DFT results

clean GaAs(110) surface with an adsorbed Mg_5 cluster, lowest-energy isomer identified, without surface reaction; rev-vdW-DF2 (remark: the same calculation in r2SCAN+rVV10 missed its lab check; a larger cell may hold a lower, longer shape; a cluster changed between flat and heaped in this method; the flat form isn't level); energy to remove one atom from the cluster as an isolated adatom 0.42 eV
Ta3 supported on trimethylsilylated α-cristobalite SiO2(101) with OSiMe3 and OH surface densities of 2.4 and 2.4 nm⁻², respectively, lowest-energy isomer identified, without surface reaction; r2SCAN+rVV10 (remark: this method missed its lab check; an atom lies within the surface; may include a change of the surface itself; rests on an intact structure that is metastable against reacting with the surface); energy to remove one atom from the cluster as an isolated adatom 4.73 eV